| Crystal | Space group | System | Functional | Remark | Result |
|---|---|---|---|---|---|
| bare Cu(111) slab | - | surface Cu atom (bonded to 9 Cu, and to Ti of the adsorbate; level with the adsorbate-free surface's top heavy atom; one of 3 alike) beside the adsorbed product of the step Ti(NMe2)4 → Ti(NMe2)3* + NMe2*, coverage 1.14 × 10¹⁴ cm⁻² | r²SCAN on r²SCAN+rVV10 geometries | the product may have lower forms | Bader effective charge of copper in the ground state -0.11 e; Bader charge of Cu with the core hole (hole charge included) 0.37 e; range of initial-state Cu 2p3/2 core-level shifts among like atoms (max − min) 0.43 eV |
| one Cu atom on free-standing graphene with a single C vacancy, at 2% biaxial tension | - | where it lands | r²SCAN+rVV10 | - | QB(Cu) 0.65 e; Hirshfeld moment on Cu 0.84 μ_B; net spin magnetization 3 μ_B; shortest copper–carbon distance 1.85 Å |
| molybdenum mononitride | Pnma, No. 62 | Cu interstitial (Cu_i) | DFT-r2SCAN | - | net Bader charge of copper 0.33 e; Cu site moment, m(Cu) 0.0 μ_B; relaxation volume ΔV_rel 13.9 Å3; closest Cu-N contact 1.83 Å; closest Cu-Mo contact 2.36 Å |
| niobium subnitride | P-31m, No. 162 | vacancy-assisted Cu migration, Nb-site substitutional–vacancy pair, vacancy also on the Nb site | DFT-r2SCAN | - | Bader charge on Cu in the most stable configuration 0.13 e; μ(Cu) in the lowest-energy state 0.0 μ_B; defect relaxation volume in the ground state -6.9 Å3; closest Cu-N contact in the lowest-energy structure 2.13 Å |
| Cu on Ti's site in amorphous Ru50Ti50 | - | mean over sites | DFT-r2SCAN | a learned potential made the glass | QB(Cu) -0.34 e; Cu Bader volume 13.3 Å3; magnetic moment of the copper atom, m(Cu) 0.0 μ_B; minimum interatomic distance to Cu 2.48 Å |
| scandium trialuminide | Pm-3m, No. 221 | Cu substitutional on Sc (CuSc) | DFT-r2SCAN | - | net Bader charge of copper -0.92 e; Cu site moment, m(Cu) 0.0 μ_B; relaxation volume ΔV_rel -4.5 Å3; closest Cu-Al contact 2.57 Å |
| an extra Cu atom in amorphous GeS2 | - | charge +1, mean over cells' lowest sites | DFT-r2SCAN | a learned potential made the glass; the guest binds to a flaw of the glass in some cells | QB(Cu) 0.55 e; net spin magnetization 0 μ_B |
| interstitial Cu solute atom in organically modified silicate glass (SiCOH) with two methyl groups to every three Si | - | charge state q = 0, arithmetic mean over cells | DFT-r2SCAN | the glass is a bond-switching model | QTAIM charge of Cu at the start of migration 0.48 e; net spin moment at the start of migration 1 μ_B; nearest-neighbor distance of Cu in the initial state of migration 1.67 Å; strain energy of the glass in the initial state of migration 3.67 eV |
| added Cu atom in a-SiN:H (H content 20 at.%) | - | q = +2, average of the lowest-energy sites of the cells | DFT-r2SCAN | the glass is a bond-switching model; the guest binds to a flaw of the glass in some cells | QB(Cu) 0.93 e; net spin magnetization 1 μ_B |
| Cu_i in amorphous Cu50Zr50 | - | atom relaxed after insertion at the largest voids, unweighted mean over sites | DFT-r2SCAN | a learned potential made the glass | Bader charge of Cu at the saddle point of the lowest-barrier hop -1.29 e; Cu Bader volume in the transition state for the lowest-barrier migration hop 18.7 Å3; m_Cu at the transition state (TS) of the lowest-barrier hop 0.0 μ_B; nearest-neighbor distance of Cu at the saddle point of the lowest-barrier hop 2.35 Å |
| metallic rhodium | Fm-3m, No. 225 | vacancy-assisted Cu migration, Rh-site substitutional–vacancy pair, vacancy also on the Rh site | DFT-r2SCAN | - | Bader charge on Cu in the most stable configuration 0.23 e; μ(Cu) in the lowest-energy state 0.0 μ_B; defect relaxation volume in the ground state -6.5 Å3; closest Cu-Rh contact in the lowest-energy structure 2.67 Å |
| cobalt metal | P6_3/mmc, No. 194 | (0001) cleavage with Cu replacing Co atoms at the fracture plane, Cu coverage 4.78 atoms nm⁻² or 1 per 4 primitive 1×1 cells of the plane, no net cell charge, cut through a 1.98 Å interlayer gap, Cu embedded in the bulk before separation | DFT-PBEsol | - | net Bader charge of copper -0.11 e; closest Cu-Co contact 2.461 Å; Cu site moment, m(Cu) 0.12 μ_B; elongation along the sheet normal 0.05 Å |
| Cu_i in amorphous GeO2 | - | q = +2, average of the lowest-energy sites of the cells | DFT-r2SCAN | a learned potential made the glass | QB(Cu) 1.28 e; net spin magnetization 1 μ_B |
| Cu_i in amorphous SiO2 | - | q = -1, average of the lowest-energy sites of the cells | DFT-r2SCAN | a learned potential made the glass | QB(Cu) 0.12 e; net spin magnetization 0 μ_B |
| one Cu atom on free-standing monolayer 1H-MoS2 with one S vacancy in the upper face, at 4% biaxial tension | - | where it lands from below | r²SCAN+rVV10 | - | QB(Cu) 0.58 e; Hirshfeld moment on Cu 0.02 μ_B; net spin magnetization 1 μ_B; shortest copper–sulfur distance 2.24 Å; shortest copper–molybdenum distance 2.60 Å |
| Cu_i in amorphous Ta2O5 | - | charge state q = +2, arithmetic mean over cells | DFT-r2SCAN | a learned potential made the glass | QTAIM charge of Cu at the start of migration 1.23 e; net spin moment at the start of migration 1 μ_B; nearest-neighbor distance of Cu in the initial state of migration 1.88 Å; strain energy of the glass in the initial state of migration 1.96 eV |
| Cu substituting for Pd in amorphous Pd80Si20 | - | arithmetic mean over sites | DFT-r2SCAN | a learned potential made the glass | QB(Cu) 0.21 e; Cu Bader volume 11.6 Å3; magnetic moment of the copper atom, m(Cu) 0.0 μ_B; minimum interatomic distance to Cu 2.43 Å |
| Mo | Im-3m | Cu migration by the vacancy mechanism, on Mo's site, paired with a vacancy of Mo | DFT-r2SCAN | - | Bader charge on Cu at the saddle point -0.44 e; μ(Cu) at the transition state 0.0 μ_B; defect relaxation volume in the saddle-point configuration -9.6 Å3; d_min(Cu-Mo) at the TS 2.66 Å |
| TaB2 | P6/mmm | Cu migration by the vacancy mechanism, on Ta's site, paired with a vacancy of Ta | DFT-r2SCAN | - | Bader charge on Cu in the most stable configuration 0.29 e; μ(Cu) in the lowest-energy state 0.0 μ_B; defect relaxation volume in the ground state -3.4 Å3; closest Cu-B contact in the lowest-energy structure 2.00 Å |
| one Cu atom on unsupported monolayer h-BN with a hole formed by removing one N and its three neighbours, its 6 rim atoms replaced with O | - | adsorbed state, relaxed | r²SCAN+rVV10 | - | QB(Cu) 0.03 e; Hirshfeld moment on Cu 0.81 μ_B; net spin magnetization 1 μ_B; shortest copper–oxygen distance 2.28 Å |
| an extra Cu atom in amorphous SiOCN with 11% H | - | charge +1, mean over cells' lowest sites | DFT-r2SCAN | the glass is a bond-switching model | QB(Cu) 0.63 e; net spin magnetization 0 μ_B |
| Ta5N6 (tantalum nitride) | P6_3/mcm, No. 193 | diffusion of interstitial Cu | DFT-r2SCAN | - | Bader charge on Cu at the saddle point 0.58 e; μ(Cu) at the transition state 0.0 μ_B; defect relaxation volume in the saddle-point configuration 13.4 Å3; d_min(Cu-N) at the TS 1.79 Å |
| Cu_i in amorphous La2O3 | - | charge state q = +1, arithmetic mean over cells | DFT-r2SCAN | a learned potential made the glass | QTAIM charge of Cu at the start of migration 0.50 e; net spin moment at the start of migration 0 μ_B; nearest-neighbor distance of Cu in the initial state of migration 1.79 Å; strain energy of the glass in the initial state of migration -0.32 eV |
| single Cu atom on S-deficient freestanding monolayer 1T-ZrS2, one S atom removed from the top surface | - | adsorption from the upper side, relaxed | r²SCAN+rVV10 | - | QB(Cu) -0.36 e; shortest copper–zirconium distance 2.79 Å |
| niobium metal | Im-3m, No. 229 | Cu replacing Nb at the coherent twin interface with (112) twin plane, after in-plane rigid-body translation from the ideal configuration | DFT-r2SCAN | - | net atomic charge of Cu from Bader analysis, site nearest the fault plane -0.86 e; nearest-neighbor distance of Cu on the site nearest the fault plane 2.789 Å; copper Bader net charge away from the fault (bulk-like site) -0.87 e; dNN(Cu) far from the fault 2.831 Å; V_rel (far from the fault) -6.0 Å3 |
| an extra Cu atom in amorphous W64B20N16 | - | relaxed from the largest voids, mean over sites | DFT-r2SCAN | a learned potential made the glass | Bader charge of Cu at the saddle point of the lowest-barrier hop 0.06 e; Cu Bader volume in the transition state for the lowest-barrier migration hop 11.1 Å3; m_Cu at the transition state (TS) of the lowest-barrier hop 0.0 μ_B; nearest-neighbor distance of Cu at the saddle point of the lowest-barrier hop 1.90 Å |
| one Cu atom on substrate-free monolayer 1H-WS2 with a W-centred vacancy including three of its first-shell S atoms (cut from the top face) | - | adsorption from the upper side, relaxed | r²SCAN+rVV10 | - | QB(Cu) 0.37 e; Hirshfeld moment on Cu 0.03 μ_B; net spin magnetization 1 μ_B; shortest copper–sulfur distance 2.17 Å; shortest copper–tungsten distance 2.72 Å |
| Cu_i in amorphous SnO2 | - | q = +2, average of the lowest-energy sites of the cells | DFT-r2SCAN | a learned potential made the glass | QB(Cu) 1.19 e; net spin magnetization 1 μ_B |
| NiSi | Pnma | Cu migration by the vacancy mechanism, on Si's site, paired with a vacancy of Si, axes b < a < c | DFT-r2SCAN | - | Bader charge on Cu in the most stable configuration 0.07 e; μ(Cu) in the lowest-energy state 0.0 μ_B; defect relaxation volume in the ground state -6.6 Å3; closest Cu-Ni contact in the lowest-energy structure 2.42 Å; closest Cu-Si contact in the lowest-energy structure 2.51 Å |